DFT results

gaseous TeH(CF3)⁻ (doublet, anion of: hydrido(trifluoromethyl)tellurium) was studied in ωB97X-D3(BJ), where its Te partial atomic charge (Hirshfeld) equals -0.46 e, its H partial atomic charge (Hirshfeld) equals -0.04 e, its trifluoromethyl group charge (Hirshfeld) equals -0.50 e, its Hirshfeld spin population on the Te atom equals 0.57, its Hirshfeld spin population on the H atom equals 0.01 and its sum of Hirshfeld atomic spin populations over the trifluoromethyl ligand equals 0.42.
gaseous TeCl(NH2) (name: amidochlorotellurium) was studied in ωB97X-D3(BJ), where its Te partial atomic charge (Hirshfeld) equals 0.24 e, its Cl partial atomic charge (Hirshfeld) equals -0.20 e and its Hirshfeld fragment charge of the amide (NH2) ligand equals -0.04 e.
gaseous Te(SiH3)Cl (name: chloro(silyl)tellurium) was studied in ωB97X-D3(BJ), where its Te partial atomic charge (Hirshfeld) equals 0.09 e, its Hirshfeld group charge q(silyl) equals 0.06 e and its Cl partial atomic charge (Hirshfeld) equals -0.14 e.
Within ωB97X-D3(BJ), gaseous Te(OH)(OEt)⁺ (doublet, cation of: ethoxo(hydroxo)tellurium) is found to have a Te partial atomic charge (Hirshfeld) of 0.90 e, a Hirshfeld charge of the hydroxo ligand of 0.00 e, a net charge on the OC2H5 ligand from Hirshfeld population analysis of 0.10 e, a Hirshfeld spin population on the Te atom of 0.72, a sum of Hirshfeld spin populations on O and H of the hydroxo ligand of 0.09 and a Hirshfeld spin on the OEt group of 0.19.
gaseous TeH(CF3) (name: hydrido(trifluoromethyl)tellurium) was studied in ωB97X-D3(BJ), where its Te partial atomic charge (Hirshfeld) equals 0.09 e, its H partial atomic charge (Hirshfeld) equals 0.02 e and its trifluoromethyl group charge (Hirshfeld) equals -0.11 e.
Within ωB97X-D3(BJ), gaseous TeCl(NMe2)⁻ (doublet, anion of: chloro(dimethylamido)tellurium) is found to have a Te partial atomic charge (Hirshfeld) of -0.07 e, a Cl partial atomic charge (Hirshfeld) of -0.64 e, a Hirshfeld charge on the NMe2 ligand of -0.29 e, a Hirshfeld spin population on the Te atom of 0.71, a Hirshfeld spin population on the Cl atom of 0.06 and a spin population (Hirshfeld) on N(CH3)2 of 0.23.
gaseous Te(NMe2)(OH) (name: (dimethylamido)(hydroxo)tellurium) was studied in ωB97X-D3(BJ), where its Te partial atomic charge (Hirshfeld) equals 0.27 e, its Hirshfeld charge on the NMe2 ligand equals -0.10 e and its Hirshfeld charge of the hydroxo ligand equals -0.18 e.
Within ωB97X-D3(BJ), gaseous TeCl(NEtMe)⁻ (doublet, anion of: chloro(ethylmethylamido)tellurium) is found to have a Te partial atomic charge (Hirshfeld) of -0.07 e, a Cl partial atomic charge (Hirshfeld) of -0.64 e, a Hirshfeld charge on the NEtMe ligand of -0.29 e, a Hirshfeld spin population on the Te atom of 0.71, a Hirshfeld spin population on the Cl atom of 0.05 and a Hirshfeld spin on the ethylmethylamide ligand of 0.24.
Within ωB97X-D3(BJ), gaseous TeCl(NCO)⁺ (doublet, cation of: chloro(isocyanato)tellurium) is found to have a Te partial atomic charge (Hirshfeld) of 0.87 e, a Cl partial atomic charge (Hirshfeld) of 0.07 e, a Hirshfeld charge on the isocyanato ligand of 0.06 e, a Hirshfeld spin population on the Te atom of 0.71, a Hirshfeld spin population on the Cl atom of 0.11 and a Hirshfeld spin population on the isocyanato ligand of 0.18.
gaseous Te(SMe)2⁺ (doublet, cation of: bis(methanethiolato)tellurium) was studied in ωB97X-D3(BJ), where its Te partial atomic charge (Hirshfeld) equals 0.52 e, its Hirshfeld charge on each methanethiolato ligand equals 0.24 e, its Hirshfeld spin population on the Te atom equals 0.58 and its Hirshfeld spin population on each methanethiolato ligand equals 0.22.
Within ωB97X-D3(BJ), gaseous TeH(NMe2)⁺ (doublet, cation of: (dimethylamido)hydridotellurium) is found to have a Te partial atomic charge (Hirshfeld) of 0.57 e, a partial charge (Hirshfeld) of the lone H on central Te of 0.06 e, a Hirshfeld charge on the NMe2 ligand of 0.37 e, a Hirshfeld spin population on the Te atom of 0.44, a Hirshfeld spin population on the terminal H atom bonded to the central Te of 0.01 and a spin population (Hirshfeld) on N(CH3)2 of 0.55.
gaseous Te(OMe) (name: methoxotellurium) was studied in ωB97X-D3(BJ), where its Te partial atomic charge (Hirshfeld) equals 0.13 e, its methoxy group Hirshfeld charge q(OMe) equals -0.13 e, its Hirshfeld spin population on the Te atom equals 0.86 and its Hirshfeld spin population of the methoxide ligand equals 0.14.